formula  symmetry  system  method  remark  result
SiO2 (amorphous, dried, strained exposed Si, 1.4 free OH/nm²)  -  reaction MoCl5 → MoCl4* + Cl* at a full inhibitor layer of butanethiol (bound by BuSH → C4H9S* + H*; 0.7 per nm²), 1.45 nm² cell, gas at 10 Pa  transition-state theory on HSE06-D3(BJ)//r²SCAN+rVV10  not checked against measurements; one patch of a glass that a learned potential made; the slab has a lower form; with estimated vibrations  Arrhenius activation energy of the reaction from the adsorbed state (400 °C) 1.10 eV; log10 of the rate constant of the reaction from the adsorbed state in s⁻¹ (400 °C) 5.0; log10 of the reverse rate constant in s⁻¹ (400 °C) 0.7; log10 of the forward rate per site in s⁻¹, ignoring the reverse reaction (400 °C) -2.1
surface decomposition of (CH3)3CN* to CH3C(CH2)(CH3)N* + H* on the Si termination of tetragonal-phase MoSi2(112)  -  -  rev-vdW-DF2  not checked against measurements; the surface itself rearranges  reaction energy (each species adsorbed separately) -0.40 eV
otherwise H-covered 4H-SiC(000-1) with bilayer steps  -  reaction SiH2(g) → SiH2* (addition to dangling bonds; the Si atom bridges the two sites) at an atom of a step's edge and the lower terrace's nearest (bare Si and bare C), 2.62 nm² cell  r²SCAN+rVV10  a structure isn't fully relaxed  zero-point correction to the reaction energy (from the separated reactants to the product) 0.21 eV
In-Ga-Zn oxide (amorphous, 5:1:3 metal atomic ratio)  -  96 O atoms, defect-free, quenched sample 1  DFT-r2SCAN  not checked against measurements; a learned potential made the glass  standard deviation over atoms of the initial-state O 1s shift 0.39 eV; lowest initial-state O 1s binding-energy shift (relative to their mean) -0.89 eV; highest initial-state O 1s binding-energy shift (relative to their mean) 1.18 eV
fluorinated rutile SnO2(110) surface (4.7 terminal and 4.7 bridging F per nm²) after adsorption of 6.2 HF per nm²  -  reaction HF(g) → HF(surface, split or whole), 1.29 nm² cell  HSE06//r²SCAN+rVV10  not checked against measurements; a rebuilt layer, which a real surface needn't reach; sensitive to the slab's thickness  mean reaction energy (from zero up to this coverage) -0.42 eV; mean reaction energy (from 4.7 per nm² up to this coverage) -0.44 eV
polar orthorhombic (Pca21) ZrO2 with Y on 6.25% of the cation sites and compensating vacancies on 1.56% of the O sites  -  (111) film at 0% biaxial strain, one quasi-random Zr30Y2O63 cell, lowest unconstrained path found for polarization reversal in 32 formula units  DFT-r2SCAN  not checked against measurements  switching barrier 28.6 meV per formula unit
anatase TiO2 with 4 Y for Ti and 2 O vacancies in 8 formula units  -  lowest arrangement found, stress-free, space group C2/c  r²SCAN+rVV10  not checked against measurements; the anatase cell is probably only metastable; the anatase cell is partly reconstructed  theoretical band gap 4.45 eV
hafnon (HfSiO4)  -  B-on-Si substitution (B(Si)), charge 0, spin 1/2, about Cs symmetry, nucleus: B with 4 O at 1.45 to 1.63 Å, part of the defect, 1.63 Å from the atom with the most spin  DFT-HSE06  -  quadrupole coupling eQVzz/h of ¹¹B 1.76 MHz; field-gradient asymmetry η 0.19; net spin on the atom (in its Voronoi cell) -0.014 electrons; net s spin on the atom (in its PAW sphere) -0.003 electrons; net p spin on the atom (in its PAW sphere) -0.012 electrons
AlMe3 adsorbed on β-Si3N4(0001) with 6.0 Si-H and 6.0 NH per nm²  -  coverage 0.67 per nm², intact  RPBE-D3//r²SCAN+rVV10  not checked against measurements; counts from the monomer, though the vapour can be largely dimers  adsorption energy (negative if bound) -0.90 eV
cubic Pt  Fm-3m  freestanding (111) thin film (t = 0.23 nm), 1 atomic layer, 300 K, current along [1-21]  PBEsol + non-self-consistent spin-orbit coupling  not checked against measurements  ballistic conductance per width 6.41 G₀/nm; ballistic conductance per cross-sectional area 2.20 ×10¹⁵ S/m²; ratio to the bulk's ballistic conductance per area 1.24; ratio to the bulk's conductivity (at the same constant relaxation time) 1.16
adsorbed SiI3CH3 on the silicon-terminated (210) surface of HfSi (indexed with b < c < a)  -  -  optB88-vdW//rev-vdW-DF2  the same calculation in rev-vdW-DF2 missed its lab check; an adsorbate has partly split; some starts fell apart, so it may be short-lived  adsorption energy (negative if bound) -2.44 eV; formation energy (against CH4(g), SiH4(g), HI(g) and H2(g)) -4.45 eV
silicon-doped ZrO2 in the polar Pca2_1 phase, Si on 3.12% of cation sites  -  stress-free, one quasi-random Zr31SiO64 cell, uniform polarization reversal through the tetragonal structure  DFT-PBEsol  not checked against measurements  switching barrier 14.2 meV per formula unit; energy of the reversed state relative to the start, with the dopants left in place 0.2 meV per formula unit; spontaneous polarization (half the charge switched along c) 48.9 μC/cm²